{"formula": "CNbTa", "sg": "Pmc21", "xc": "r2SCAN", "average distance between Ta and its 3 nearest neighbours [angstrom]": 2.185}